Calculated properties

Q: What does GGA-PBEsol give for ordered GaP0.25As0.75 [Pm, #6]?
A: The shear modulus (Hill average) is 44.83 GPa, the Young's modulus (Hill average) is 111.7 GPa, the Poisson's ratio (Hill average) is 0.246, the Vickers hardness (empirical estimate) is 6.769 GPa and the longitudinal speed of sound in a polycrystal is 5.131 km/s.

Q: What does PET-OMat-S (machine-learned potential) give for Nb4ZnGeC2 [P-6m2, #187]?
A: The shear modulus (Hill average) is 90.38 GPa, the Young's modulus (Hill average) is 228.8 GPa, the elastic constant C11 is 285.6 GPa, the elastic constant C12 is 99.76 GPa, the elastic constant C13 is 113.9 GPa and the elastic constant C33 is 240.1 GPa.

Task: estimate the PET-OMAD-S (machine-learned potential) result for Zr2SiGeO8 [I-4m2, #119].
Answer: shear modulus (Hill average) 89.32 GPa, Young's modulus (Hill average) 234.0 GPa, highest zone-centre vibration of the computed cell 950.0 cm⁻¹, energy of mixing from ZrSiO4 and ZrGeO4 in the I41/amd structure 5.696 meV/atom, Poisson's ratio (Hill average) 0.310 and longitudinal speed of sound in a polycrystal 8.027 km/s

Q: What does PET-MAD-S 1.6 (machine-learned potential) give for La3YPSbBi2 [Pm, #6]?
A: The shear modulus (Hill average) is 29.45 GPa, the Young's modulus (Hill average) is 73.84 GPa, the highest zone-centre vibration of the computed cell is 200.5 cm⁻¹, the energy of mixing from La4PSbBi2 and Y4PSbBi2 in the P2/m structure is 2.437 meV/atom, the Poisson's ratio (Hill average) is 0.254 and the longitudinal speed of sound in a polycrystal is 3.610 km/s.

Q: What does SevenNet-0 (machine-learned potential) give for PdCo2Sn4 [R-3m, #166]?
A: The shear modulus (Hill average) is 32.25 GPa, the Young's modulus (Hill average) is 88.48 GPa, the elastic constant C11 is 154.0 GPa, the elastic constant C12 is 100.2 GPa, the elastic constant C13 is 96.71 GPa and the elastic constant C33 is 141.1 GPa.

Q: What does PET-MAD-S 1.6 (machine-learned potential) give for Na2ScInBr6 [R3, #146]?
A: The shear modulus (Hill average) is 6.74 GPa, the Young's modulus (Hill average) is 17.91 GPa, the elastic constant C11 is 25.91 GPa, the elastic constant C12 is 14.22 GPa, the elastic constant C13 is 12.93 GPa and the elastic constant C33 is 24.83 GPa.

Q: What does GAM give for LiOsF6 [P312, #149]?
A: The shear modulus (Hill average) is 14.75 GPa, the Young's modulus (Hill average) is 37.64 GPa, the elastic constant C11 is 47.33 GPa, the elastic constant C12 is 16.76 GPa, the elastic constant C13 is 16.00 GPa and the elastic constant C33 is 61.38 GPa.

Task: estimate the PET-MAD-S 1.6+D3(BJ) (machine-learned potential) result for SiGe3Te4I4 [P1].
Answer: shear modulus (Hill average) 9.56 GPa, Young's modulus (Hill average) 23.89 GPa, highest zone-centre vibration of the computed cell 407.8 cm⁻¹, energy of mixing from SiTeI and GeTeI in the C2/m structure 0.390 meV/atom and Poisson's ratio (Hill average) 0.250

Q: What does GGA-PBEsol give for Mg3BN3 [P4/mmm, #123] (P4/mmm starting geometry)?
A: The shear modulus (Hill average) is 51.12 GPa, the Young's modulus (Hill average) is 134.2 GPa, the elastic constant C11 is 277.4 GPa, the elastic constant C12 is 21.74 GPa and the elastic constant C13 is 51.35 GPa.

Q: What does PET-MAD-S 1.6 (machine-learned potential) give for Mo4ZnSiC2 [P-6m2, #187]?
A: The shear modulus (Hill average) is 84.98 GPa, the Young's modulus (Hill average) is 221.2 GPa, the elastic constant C11 is 282.3 GPa, the elastic constant C12 is 117.9 GPa, the elastic constant C13 is 157.8 GPa and the elastic constant C33 is 239.9 GPa.

Task: estimate the LDA result for GeGaSbSe [P3m1, #156].
Answer: shear modulus (Hill average) 21.04 GPa, Young's modulus (Hill average) 52.33 GPa, elastic constant C11 98.73 GPa, elastic constant C12 23.85 GPa, elastic constant C13 24.58 GPa and elastic constant C33 26.95 GPa

Task: estimate the PET-MAD-S 1.6 (machine-learned potential) result for HfTi2C2 [R-3m, #166].
Answer: shear modulus (Hill average) 94.99 GPa, Young's modulus (Hill average) 238.6 GPa, elastic constant C11 361.0 GPa, elastic constant C12 83.45 GPa, elastic constant C13 68.53 GPa and elastic constant C33 308.9 GPa

Q: What does GFN1-xTB (tight binding) give for TaNb7 [P4/mmm]?
A: The shear modulus (Hill average) is 42.12 GPa, the Young's modulus (Hill average) is 112.3 GPa, the elastic constant C11 is 173.3 GPa, the elastic constant C12 is 74.47 GPa, the elastic constant C13 is 88.80 GPa and the elastic constant C33 is 155.6 GPa.

Q: What does PET-OMat-S (machine-learned potential) give for Ta8MnMo [P-1, #2]?
A: The shear modulus (Hill average) is 54.62 GPa, the Young's modulus (Hill average) is 149.9 GPa, the highest zone-centre vibration of the computed cell is 221.2 cm⁻¹, the energy of mixing from Ta4Mo and Ta4Mn in the I4/m structure is 6.747 meV/atom, the Poisson's ratio (Hill average) is 0.372 and the longitudinal speed of sound in a polycrystal is 4.179 km/s.

Q: What does LDA give for KCd4Sb3 [P4/mmm, #123]?
A: The shear modulus (Hill average) is 4.28 GPa, the Young's modulus (Hill average) is 12.31 GPa, the elastic constant C11 is 56.92 GPa, the elastic constant C12 is 18.47 GPa, the elastic constant C13 is 26.64 GPa and the elastic constant C33 is 44.75 GPa.

Q: What does PET-OMat-S (machine-learned potential) give for WRhO4 [Cmmm, #65] (remark: doubtful: it relaxed to a cell whose proportions differ from the given one's by over 8%)?
A: The shear modulus (Hill average) is 91.74 GPa, the Young's modulus (Hill average) is 242.6 GPa, the highest zone-centre vibration of the computed cell is 787.9 cm⁻¹, the Poisson's ratio (Hill average) is 0.322, the longitudinal speed of sound in a polycrystal is 6.403 km/s and the transverse speed of sound in a polycrystal is 3.281 km/s.